Simulation summary

Compound  Space group  Functional  Result
Co₂O(PO₄)  C2/c, no. 15  r²SCAN+U  nearest neighbours (P–O) 1.53 Å; nearest neighbours (Co–O) 1.92 Å
Rh₃Zn₄  R3̄, no. 148  r2SCAN meta-GGA  nearest neighbours (Rh–Zn) 2.54 Å; nearest neighbours (Zn–Zn) 2.58 Å
YBiCu₂O₂S₂  P4mm, no. 99  r2SCAN meta-GGA  nearest neighbours (Y–O) 2.26 Å; nearest neighbours (Bi–O) 2.27 Å; nearest neighbours (Cu–S) 2.36 Å
lead hexachloroplatinate  R3̄m, no. 166  r²SCAN+rVV10  nearest neighbours (Pt–Cl) 2.32 Å; nearest neighbours (Pb–Cl) 2.98 Å